First-principles data

r2SCAN predicts that a S-on-O substitution (next to 1 Mg and 2 Ni) in Mg2Ni3O8 [C2/m] (substituted fraction x = 1/16) (remark: doubtful) has a ΔE_sub of 1.7 eV.
HSE06 predicts that Mo substituting for Si in Ti3C2Si [P63/mmc] (1 in 8) has a ΔE_sub of 2.7 eV.
rVV10 gives a Br-on-S substitution (site 3 of 4) in PbSn3S4 [Pm] (substituted fraction x = 1/16) a ΔE_sub of 0.2 eV.
vdW-DF-cx predicts that a W-on-Sc substitution (8-fold site) in Sc3Zn2In [P4/mmm] (substituted fraction x = 1/12) (remark: doubtful: it includes the strain energy of another functional's geometry) has a ΔE_sub of 2.0 eV.
PBEsol gives Au substituting for Si in Zn2SiO4-V [Imma] (1 in 4) a ΔE_sub of 10.7 eV.
r2SCAN gives Zr substituting for Ga (4-fold site) in Ca2Ga2O5 [Ima2] (1 in 8) (remark: doubtful) a ΔE_sub of -1.1 eV.
r²SCAN+rVV10 predicts that Ni substituting for Cu in MnCo2CuN [P2/m] (1 in 6) (remark: doubtful: it includes the strain energy of another functional's geometry) has a ΔE_sub of -0.1 eV.
PET-OMat-S (machine-learned potential) predicts that an As-on-Ge substitution (next to 2 Ge and 6 Sc) in ScGe2 [Cmcm] (substituted fraction x = 1/36) has a ΔE_sub of -0.4 eV.